Computed values

| Compound | Space group | Method | Remark | Result |
|---|---|---|---|---|
| Mg2SnO4 (magnesium orthostannate) | Pbam, no. 55 | HSE | - | n-type Fermi surface complexity factor Nv*K* from HSE06 1; HSE06 electron effective mass along the lightest direction 0.31 m_0; HSE06 conduction-band effective mass in the heavy-mass direction 0.38 m_0; minimum same-k energy spacing from the lowest conduction band to the next near the conduction band minimum in HSE06 2.06 eV; assured Fermi surface complexity factor for electrons from HSE06 1; assured electron density-of-states effective mass (HSE06) 0.33 m_0 |
| Ga2Si2O7 | P2_1/c, no. 14 | HSE | - | n-type Fermi surface complexity factor Nv*K* from HSE06 1; HSE06 electron effective mass along the lightest direction 0.39 m_0; HSE06 conduction-band effective mass in the heavy-mass direction 0.44 m_0; minimum same-k energy spacing from the lowest conduction band to the next near the conduction band minimum in HSE06 1.9 eV; assured Fermi surface complexity factor for electrons from HSE06 1; assured electron density-of-states effective mass (HSE06) 0.40 m_0 |
| Ba6Al2O8(O2) | I4/m, no. 87 | HSE | - | n-type Fermi surface complexity factor Nv*K* from HSE06 2.2; HSE06 electron effective mass along the lightest direction 0.68 m_0; HSE06 conduction-band effective mass in the heavy-mass direction 2.00 m_0; minimum same-k energy spacing from the lowest conduction band to the next near the conduction band minimum in HSE06 1.86 eV; assured Fermi surface complexity factor for electrons from HSE06 2.2; assured electron density-of-states effective mass (HSE06) 2.03 m_0 |
| Sr2(O2)F2 | C2/m | HSE | - | n-type Fermi surface complexity factor Nv*K* from HSE06 2.9; HSE06 electron effective mass along the lightest direction 0.55 m_0; HSE06 conduction-band effective mass in the heavy-mass direction 2.81 m_0; minimum same-k energy spacing from the lowest conduction band to the next near the conduction band minimum in HSE06 1 eV; assured Fermi surface complexity factor for electrons from HSE06 1.1; assured electron density-of-states effective mass (HSE06) 0.83 m_0 |
| InGa2N3 | Cmc21 | HSE | - | n-type Fermi surface complexity factor Nv*K* from HSE06 0.9; HSE06 electron effective mass along the lightest direction 0.17 m_0; HSE06 conduction-band effective mass in the heavy-mass direction 0.18 m_0; minimum same-k energy spacing from the lowest conduction band to the next near the conduction band minimum in HSE06 2.66 eV; assured Fermi surface complexity factor for electrons from HSE06 0.9; assured electron density-of-states effective mass (HSE06) 0.17 m_0 |
| orthorhombic bismuth metasilicate | Cmc2_1, no. 36 | HSE | - | n-type Fermi surface complexity factor Nv*K* from HSE06 1.3; HSE06 electron effective mass along the lightest direction 0.46 m_0; HSE06 conduction-band effective mass in the heavy-mass direction 2.59 m_0; minimum same-k energy spacing from the lowest conduction band to the next near the conduction band minimum in HSE06 0.40 eV; assured Fermi surface complexity factor for electrons from HSE06 0.7; assured electron density-of-states effective mass (HSE06) 0.64 m_0 |
| PrBi7Sn6O24 | P1, no. 1 | HSE | without spin-orbit coupling | n-type Fermi surface complexity factor Nv*K* from HSE06 1.1; HSE06 electron effective mass along the lightest direction 0.54 m_0; HSE06 conduction-band effective mass in the heavy-mass direction 4.07 m_0; minimum same-k energy spacing from the lowest conduction band to the next near the conduction band minimum in HSE06 0.38 eV; assured Fermi surface complexity factor for electrons from HSE06 1.1; assured electron density-of-states effective mass (HSE06) 0.85 m_0 |
| Zr3SiO8 | I-42m, no. 121 | HSE | - | n-type Fermi surface complexity factor Nv*K* from HSE06 2.2; HSE06 electron effective mass along the lightest direction 1.22 m_0; HSE06 conduction-band effective mass in the heavy-mass direction 4.34 m_0; minimum same-k energy spacing from the lowest conduction band to the next near the conduction band minimum in HSE06 0.00 eV; assured Fermi surface complexity factor for electrons from HSE06 2.2; assured electron density-of-states effective mass (HSE06) 2.69 m_0 |
| GaGeO3 | P-31m, no. 162 | HSE | - | n-type Fermi surface complexity factor Nv*K* from HSE06 1; HSE06 electron effective mass along the lightest direction 0.25 m_0; HSE06 conduction-band effective mass in the heavy-mass direction 0.34 m_0; assured Fermi surface complexity factor for electrons from HSE06 1; assured electron density-of-states effective mass (HSE06) 0.30 m_0; minimum vertical separation between the two lowest conduction bands near the CBM (HSE06, up to 5 eV) 3.16 eV |
| MgSnN2 (magnesium tin nitride) | Pna2_1, no. 33 | HSE | - | n-type Fermi surface complexity factor Nv*K* from HSE06 1; HSE06 electron effective mass along the lightest direction 0.20 m_0; HSE06 conduction-band effective mass in the heavy-mass direction 0.22 m_0; minimum same-k energy spacing from the lowest conduction band to the next near the conduction band minimum in HSE06 2.57 eV; assured Fermi surface complexity factor for electrons from HSE06 1; assured electron density-of-states effective mass (HSE06) 0.20 m_0 |
| BaMg2O3 | Cmc21 | HSE | - | n-type Fermi surface complexity factor Nv*K* from HSE06 1; HSE06 electron effective mass along the lightest direction 0.37 m_0; HSE06 conduction-band effective mass in the heavy-mass direction 0.41 m_0; minimum same-k energy spacing from the lowest conduction band to the next near the conduction band minimum in HSE06 0.47 eV; assured Fermi surface complexity factor for electrons from HSE06 1; assured electron density-of-states effective mass (HSE06) 0.38 m_0 |
| tetragonal PbTiO3 | P4mm | HSE | - | n-type Fermi surface complexity factor Nv*K* from HSE06 5.7; HSE06 electron effective mass along the lightest direction 0.67 m_0; minimum same-k energy spacing from the lowest conduction band to the next near the conduction band minimum in HSE06 0.40 eV; assured Fermi surface complexity factor for electrons from HSE06 2.8; assured electron density-of-states effective mass (HSE06) 2.00 m_0; minimum vertical separation between the two lowest conduction bands near the CBM (HSE06, up to 5 eV) 0.40 eV |
| Ti2Sn3O10 | Cmm2, no. 35 | HSE | - | n-type Fermi surface complexity factor Nv*K* from HSE06 0.7; HSE06 electron effective mass along the lightest direction 1.43 m_0; HSE06 conduction-band effective mass in the heavy-mass direction 2.44 m_0; minimum same-k energy spacing from the lowest conduction band to the next near the conduction band minimum in HSE06 0.25 eV; assured Fermi surface complexity factor for electrons from HSE06 0.7; assured electron density-of-states effective mass (HSE06) 1.37 m_0 |
| Zn2TaN3 | Cmc2_1, no. 36 | HSE | - | n-type Fermi surface complexity factor Nv*K* from HSE06 1.1; HSE06 electron effective mass along the lightest direction 0.47 m_0; HSE06 conduction-band effective mass in the heavy-mass direction 1.24 m_0; minimum same-k energy spacing from the lowest conduction band to the next near the conduction band minimum in HSE06 0.31 eV; assured Fermi surface complexity factor for electrons from HSE06 1.1; assured electron density-of-states effective mass (HSE06) 0.86 m_0 |
| Zn2In2O5 | R3m, no. 160 | HSE | - | n-type Fermi surface complexity factor Nv*K* from HSE06 1; HSE06 electron effective mass along the lightest direction 0.24 m_0; HSE06 conduction-band effective mass in the heavy-mass direction 0.24 m_0; minimum same-k energy spacing from the lowest conduction band to the next near the conduction band minimum in HSE06 1.96 eV; assured Fermi surface complexity factor for electrons from HSE06 1; assured electron density-of-states effective mass (HSE06) 0.23 m_0 |
| SrLa2O4 | Fd-3m, no. 227 | HSE | - | n-type Fermi surface complexity factor Nv*K* from HSE06 1; HSE06 electron effective mass along the lightest direction 0.49 m_0; HSE06 conduction-band effective mass in the heavy-mass direction 0.49 m_0; minimum same-k energy spacing from the lowest conduction band to the next near the conduction band minimum in HSE06 0.12 eV; assured Fermi surface complexity factor for electrons from HSE06 1; assured electron density-of-states effective mass (HSE06) 0.48 m_0 |
| Ruddlesden–Popper Ba3Sn2O7 | - | HSE | - | n-type Fermi surface complexity factor Nv*K* from HSE06 1; HSE06 electron effective mass along the lightest direction 0.32 m_0; HSE06 conduction-band effective mass in the heavy-mass direction 0.59 m_0; minimum same-k energy spacing from the lowest conduction band to the next near the conduction band minimum in HSE06 1.88 eV; assured Fermi surface complexity factor for electrons from HSE06 1; assured electron density-of-states effective mass (HSE06) 0.38 m_0 |
| langasite-type Ca3Al3NbSi2O14 | - | HSE | - | n-type Fermi surface complexity factor Nv*K* from HSE06 2.9; HSE06 electron effective mass along the lightest direction 1.21 m_0; minimum same-k energy spacing from the lowest conduction band to the next near the conduction band minimum in HSE06 0.07 eV; assured Fermi surface complexity factor for electrons from HSE06 2.3; assured electron density-of-states effective mass (HSE06) 4.63 m_0; minimum vertical separation between the two lowest conduction bands near the CBM (HSE06, up to 5 eV) 0.07 eV |
| NdGaO3 | Pnma | HSE | without spin-orbit coupling | n-type Fermi surface complexity factor Nv*K* from HSE06 1; HSE06 electron effective mass along the lightest direction 0.39 m_0; HSE06 conduction-band effective mass in the heavy-mass direction 0.52 m_0; minimum same-k energy spacing from the lowest conduction band to the next near the conduction band minimum in HSE06 1.04 eV; assured Fermi surface complexity factor for electrons from HSE06 1; assured electron density-of-states effective mass (HSE06) 0.46 m_0 |
| TaSbO4 | Pnna, no. 52 | HSE | - | n-type Fermi surface complexity factor Nv*K* from HSE06 2.7; HSE06 electron effective mass along the lightest direction 1.16 m_0; HSE06 conduction-band effective mass in the heavy-mass direction 3.01 m_0; minimum same-k energy spacing from the lowest conduction band to the next near the conduction band minimum in HSE06 0.00 eV; assured Fermi surface complexity factor for electrons from HSE06 2.1; assured electron density-of-states effective mass (HSE06) 2.75 m_0 |
| Y3GaO6 | Cmc2_1, no. 36 | HSE | - | n-type Fermi surface complexity factor Nv*K* from HSE06 1; HSE06 electron effective mass along the lightest direction 0.46 m_0; HSE06 conduction-band effective mass in the heavy-mass direction 0.50 m_0; minimum same-k energy spacing from the lowest conduction band to the next near the conduction band minimum in HSE06 0.94 eV; assured Fermi surface complexity factor for electrons from HSE06 1; assured electron density-of-states effective mass (HSE06) 0.47 m_0 |
| Ag2MgSiO4 | I-4, no. 82 | HSE | - | n-type Fermi surface complexity factor Nv*K* from HSE06 1; HSE06 electron effective mass along the lightest direction 0.39 m_0; HSE06 conduction-band effective mass in the heavy-mass direction 0.44 m_0; assured Fermi surface complexity factor for electrons from HSE06 1; assured electron density-of-states effective mass (HSE06) 0.40 m_0; minimum vertical separation between the two lowest conduction bands near the CBM (HSE06, up to 5 eV) 4.47 eV |
| orthorhombic calcium stannate | - | HSE | - | n-type Fermi surface complexity factor Nv*K* from HSE06 1; HSE06 electron effective mass along the lightest direction 0.37 m_0; HSE06 conduction-band effective mass in the heavy-mass direction 0.42 m_0; minimum same-k energy spacing from the lowest conduction band to the next near the conduction band minimum in HSE06 2.62 eV; assured Fermi surface complexity factor for electrons from HSE06 1; assured electron density-of-states effective mass (HSE06) 0.39 m_0 |
| InOF (indium oxyfluoride) | Pmn2_1, no. 31 | HSE | - | n-type Fermi surface complexity factor Nv*K* from HSE06 1; HSE06 electron effective mass along the lightest direction 0.28 m_0; HSE06 conduction-band effective mass in the heavy-mass direction 0.33 m_0; assured Fermi surface complexity factor for electrons from HSE06 1; assured electron density-of-states effective mass (HSE06) 0.30 m_0 |